When CaFO3V in No. 190 is calculated with r²SCAN, the calculated E_g (direct) is 3.47 eV. When MnGaO3 in Pnma is calculated with r²SCAN (remark: the magnetic order is undecided), the largest site-resolved magnetic moment is 3.37 μB, the saturation magnetization is 0.90 T and the energy gain of the FM state over the most stable alternative spin configuration is 0.0 meV per magnetic atom. We ran r²SCAN on the B4Be4Nb3Ta (013) surface in No. 25 and found that its surface energy per unit area is 3.6 J/m2. When LiSc2VN4 in P-1 (no spin) is calculated with r²SCAN, the calculated density is 4.08 g cm⁻³ and the E_coh is 5.72 eV atom⁻¹.